Calculated properties

formula, system, functional, remark, result
amorphous Al2O3 with 7.2 OH/nm², "reaction C6H6N* + H* → aniline at a full inhibitor layer of aniline (bound by aniline + OH* → C6H6N* + H2O; 4.5 per nm²), cell footprint 1.11 nm²", transition-state theory on rev-vdW-DF2//r2SCAN+rVV10, r2SCAN+rVV10 missed its lab check on layers' densities and losses; one patch of a glass that a learned potential made; the slab has a lower form, Arrhenius activation energy of the forward reaction (250 °C) 0.09 eV; log10 of the rate constant of the forward reaction in s⁻¹ (250 °C) 11.8; log10 of the reverse rate constant in s⁻¹ (250 °C) 7.7; Arrhenius activation energy of desorption of the gaseous product (250 °C) 1.39 eV; log10 of the rate constant of desorption of the gaseous product in s⁻¹ (250 °C) 5.4
bare Ru(0001), "reaction CHO2* → H* + CO2 at a full inhibitor layer of HCOOH (bound by HCOOH → CHO2* + ½ H2; 7.6 per nm²), 1.57 nm² cell", transition-state theory on optB88-vdW//r2SCAN+rVV10, r2SCAN+rVV10 missed its lab check on layers' densities and losses; a higher saddle may lie on the way, Arrhenius activation energy of the forward reaction (250 °C) 0.96 eV; log10 of the rate constant of the forward reaction in s⁻¹ (250 °C) 3.9; log10 of the reverse rate constant in s⁻¹ (250 °C) 12.6
amorphous HfO2 with 6.7 OH/nm², "reaction C6H13S* + H* → HexSH at a full inhibitor layer of hexanethiol (bound by HexSH + OH* → C6H13S* + H2O; 4.2 per nm²), cell footprint 1.19 nm²", transition-state theory on rev-vdW-DF2//r2SCAN+rVV10, r2SCAN+rVV10 missed its lab check on layers' densities and losses; one patch of a glass that a learned potential made, Arrhenius activation energy of the forward reaction (250 °C) 0.24 eV; log10 of the rate constant of the forward reaction in s⁻¹ (250 °C) 10.6; log10 of the reverse rate constant in s⁻¹ (250 °C) 11.3; Arrhenius activation energy of desorption of the gaseous product (250 °C) 0.92 eV; log10 of the rate constant of desorption of the gaseous product in s⁻¹ (250 °C) 9.9
a-Si3N4 with 4.3 NH2/nm² and 4.3 NH/nm², "reaction C2H2N3* + H* → triazole at a full inhibitor layer of 1,2,4-triazole (bound by triazole + NH2* → C2H2N3* + NH3; 3.4 per nm²), cell footprint 1.16 nm²", transition-state theory on rev-vdW-DF2//r2SCAN+rVV10, r2SCAN+rVV10 missed its lab check on layers' densities and losses; a higher saddle may lie on the way; its edge-sharing tetrahedra may be unusually reactive; one patch of a glass that a learned potential made; the slab has a lower form, Arrhenius activation energy of the forward reaction (250 °C) 1.62 eV; log10 of the rate constant of the forward reaction in s⁻¹ (250 °C) -3.1
amorphous SiO2 with 4.1 OH/nm², "reaction C2H3O2* + H* → AcOH at a full inhibitor layer of acetic acid (bound by AcOH + OH* → C2H3O2* + H2O; 3.4 per nm²), cell footprint 1.45 nm²", transition-state theory on HSE06-D3(BJ)//r2SCAN+rVV10, r2SCAN+rVV10 missed its lab check on layers' densities and losses; one patch of a glass that a learned potential made; the slab has a lower form, Arrhenius activation energy of the forward reaction (250 °C) 1.48 eV; log10 of the rate constant of the forward reaction in s⁻¹ (250 °C) -1.2; log10 of the reverse rate constant in s⁻¹ (250 °C) 6.4; Arrhenius activation energy of desorption of the gaseous product (250 °C) 0.66 eV; log10 of the rate constant of desorption of the gaseous product in s⁻¹ (250 °C) 10.7
clean W(110) surface, "reaction C6H13S* → C6H13* + S* at a full inhibitor layer of hexanethiol (bound by HexSH → C6H13S* + ½ H2; 6.1 per nm²), cell footprint 1.48 nm²", transition-state theory on optB88-vdW//r2SCAN+rVV10, r2SCAN+rVV10 missed its lab check on layers' densities and losses; the reference surface relaxed to a lower form, "Arrhenius activation energy of the forward reaction (250 °C) 0.46 eV; log10 of the rate constant of the forward reaction in s⁻¹ (250 °C) 8.7; log10 of the forward rate per site in s⁻¹, ignoring the reverse reaction (250 °C) 8.7"